First-principles data

According to DD-RSH-CAM, an interstitial Ti atom in orthorhombic Sb2S3 (remark: the guest may have taken a host atom's site; this charge state isn't settled) has a nearest-neighbor Ti-S distance (charge state 0) of 2.37 Å.